First-principles data

r2SCAN+rVV10 predicts that La2PdTe (Cmcm) has an interband part of Im ε(ω) at a photon energy of 3 eV of 7.3 and an interband part of Im ε(ω) at a photon energy of 5 eV of 8.8.
r2SCAN gives In2Ir2O7 (Fd-3m, #227) an interband part of Im ε(ω) at a photon energy of 0.5 eV of 25, an interband part of Im ε(ω) at a photon energy of 0.75 eV of 10, an interband part of Im ε(ω) at a photon energy of 1 eV of 4.9, an interband part of Im ε(ω) at a photon energy of 1.25 eV of 1.2, an interband part of Im ε(ω) at a photon energy of 1.5 eV of 0.12 and an interband part of Im ε(ω) at a photon energy of 2 eV of 0.09.
r2SCAN+rVV10 predicts that BiNi2Te2 (R-3m, #166) has an interband part of Im ε(ω) at a photon energy of 3 eV of 12 and an interband part of Im ε(ω) at a photon energy of 5 eV of 5.6.
r2SCAN+rVV10 predicts that AuRhTe4 (C2/m) has an interband part of Im ε(ω) at a photon energy of 0.5 eV of 33, an interband part of Im ε(ω) at a photon energy of 0.75 eV of 42, an interband part of Im ε(ω) at a photon energy of 1 eV of 48, an interband part of Im ε(ω) at a photon energy of 1.25 eV of 50, an interband part of Im ε(ω) at a photon energy of 1.5 eV of 41 and an interband part of Im ε(ω) at a photon energy of 2 eV of 26.
r2SCAN gives Ti3NiC (Cmcm, #63) an interband part of Im ε(ω) at a photon energy of 0.5 eV of 73, an interband part of Im ε(ω) at a photon energy of 0.75 eV of 50, an interband part of Im ε(ω) at a photon energy of 1 eV of 38, an interband part of Im ε(ω) at a photon energy of 1.25 eV of 38, an interband part of Im ε(ω) at a photon energy of 1.5 eV of 29 and an interband part of Im ε(ω) at a photon energy of 2 eV of 16.
r2SCAN predicts that LaCu4P3 (P4/mmm, #123) has an interband part of Im ε(ω) at a photon energy of 0.5 eV of 40, an interband part of Im ε(ω) at a photon energy of 0.75 eV of 38, an interband part of Im ε(ω) at a photon energy of 1 eV of 23, an interband part of Im ε(ω) at a photon energy of 1.25 eV of 20, an interband part of Im ε(ω) at a photon energy of 1.5 eV of 13 and an interband part of Im ε(ω) at a photon energy of 2 eV of 7.6.
r2SCAN predicts that Mg3CuGa3Ge2 (P-62m, #189) has an interband part of Im ε(ω) at a photon energy of 3 eV of 27 and an interband part of Im ε(ω) at a photon energy of 5 eV of 5.7.
r2SCAN predicts that RhPtZn4Ge2 (P-6m2, #187) has an interband part of Im ε(ω) at a photon energy of 0.5 eV of 31, an interband part of Im ε(ω) at a photon energy of 0.75 eV of 22, an interband part of Im ε(ω) at a photon energy of 1 eV of 17, an interband part of Im ε(ω) at a photon energy of 1.25 eV of 21, an interband part of Im ε(ω) at a photon energy of 1.5 eV of 18 and an interband part of Im ε(ω) at a photon energy of 2 eV of 21.
r2SCAN gives TiTaCo2 (P4/mmm, #123) an interband part of Im ε(ω) at a photon energy of 3 eV of 23 and an interband part of Im ε(ω) at a photon energy of 5 eV of 12.
r2SCAN gives ZnZr4N2S (P-6m2, #187) an interband part of Im ε(ω) at a photon energy of 3 eV of 11 and an interband part of Im ε(ω) at a photon energy of 5 eV of 4.4.
r2SCAN predicts that Ca2LaYS4 (P2/m) has an interband part of Im ε(ω) at a photon energy of 0.5 eV of 1.9, an interband part of Im ε(ω) at a photon energy of 0.75 eV of 1.7, an interband part of Im ε(ω) at a photon energy of 1 eV of 7.1, an interband part of Im ε(ω) at a photon energy of 1.25 eV of 2.9, an interband part of Im ε(ω) at a photon energy of 1.5 eV of 1.4 and an interband part of Im ε(ω) at a photon energy of 2 eV of 1.2.
r2SCAN gives AgAuZn (Imm2, #44) an interband part of Im ε(ω) at a photon energy of 3 eV of 5.7 and an interband part of Im ε(ω) at a photon energy of 5 eV of 3.6.
r2SCAN predicts that Pd5Cu6Au (Cmmm, #65) has an interband part of Im ε(ω) at a photon energy of 3 eV of 9.7 and an interband part of Im ε(ω) at a photon energy of 5 eV of 5.9.
r2SCAN predicts that rock-salt neptunium phosphide has an interband part of Im ε(ω) at a photon energy of 3 eV of 9.2 and an interband part of Im ε(ω) at a photon energy of 5 eV of 8.9.
r2SCAN gives vanadium disilicide (Fddd, #70) an interband part of Im ε(ω) at a photon energy of 0.5 eV of 13, an interband part of Im ε(ω) at a photon energy of 0.75 eV of 7.6, an interband part of Im ε(ω) at a photon energy of 1 eV of 11, an interband part of Im ε(ω) at a photon energy of 1.25 eV of 18, an interband part of Im ε(ω) at a photon energy of 1.5 eV of 26 and an interband part of Im ε(ω) at a photon energy of 2 eV of 24.
r2SCAN gives Pd2Al13 (P-1, #2) an interband part of Im ε(ω) at a photon energy of 0.5 eV of 206, an interband part of Im ε(ω) at a photon energy of 0.75 eV of 116, an interband part of Im ε(ω) at a photon energy of 1 eV of 75, an interband part of Im ε(ω) at a photon energy of 1.25 eV of 52, an interband part of Im ε(ω) at a photon energy of 1.5 eV of 43 and an interband part of Im ε(ω) at a photon energy of 2 eV of 28.